* HfZr2Se6 (space group P-31m), sheet, 1 layer: PET-OMat-S+D3(BJ) (machine-learned potential) cleavage energy 0.44 J/m²
* MnFeCl<sub>4</sub> (space group C2/m, #12), freestanding sheet, 2L: rev-vdW-DF2+U (remark: doubtful: it includes the strain energy of another functional's geometry) cleavage energy 0.21 J/m²
* Ti<sub>2</sub>CO<sub>2</sub> (space group I-4m2, #119), freestanding sheet, layer number N = 1: MACE-MPA-0+D3(BJ) (machine-learned potential) cleavage energy 0.97 J/m²
* ordered InSe<sub>0.5</sub>S<sub>0.5</sub> (space group R3m, #160), freestanding sheet, 2L: PBE+D3(BJ) cleavage energy 0.31 J/m²
* Mg<sub>3</sub>ICl<sub>5</sub> (space group P31m, #157), freestanding sheet, layer number N = 1: rev-vdW-DF2 cleavage energy 0.16 J/m²
* WMoS2Se2 (space group Pm), sheet, 3 layers: PBE+D3(BJ) cleavage energy 0.57 J/m²
* GeSSe (space group P3m1, #156), freestanding sheet, 2L: PBE+D3(BJ) cleavage energy 0.39 J/m²
* Al2SeS (space group R3m), sheet, 1 layer: PBE+D3(BJ) cleavage energy 0.28 J/m²